r2SCAN+rVV10 shifted to the HSE06 gap run on Ca6ThTe8 [Fm-3m] finished: refractive index n (λ → ∞) = 2.51, electronic dielectric constant = 6.30, refractive index at 589 nm = 2.77, E_onset (direct absorption, α = 1/μm) = 2.59 eV, calculated E_onset − Eg = 0.47 eV, E_onset (direct absorption, α = 10/μm) = 2.97 eV
r2SCAN+rVV10 shifted to the HSE06 gap run on KTcH2Br8 [P-1] finished: refractive index n (λ → ∞) = 2.09, electronic dielectric constant = 4.35, refractive index at 589 nm = 2.31, birefringence Δn at long wavelengths = 0.360, refractive-index anisotropy at 589 nm = 0.651, E_onset (direct absorption, α = 1/μm) = 1.40 eV